Simulation summary

hybrid DFT (HSE06) run on LiCu2VSe4 (P-42m) finished: cell volume per atom = 24.7 Å³/atom
DFT (PBEsol) run on Ta4NiIr7 (C2/m) finished: longitudinal acoustic velocity (polycrystalline average) = 5.065 km s⁻¹, polycrystalline transverse sound velocity = 2.690 km s⁻¹, Debye temperature from elastic wave velocities = 364.6 K
MACE-MPA-0 (machine-learned potential) run on ZnCoZr (Cmcm) finished: incompressibility = 141 GPa
B3LYP run on Ca4AsSeSCl (I-4m2), -0.5% axial strain in the [100] direction finished: theoretical direct gap Eg,dir = 2.657 eV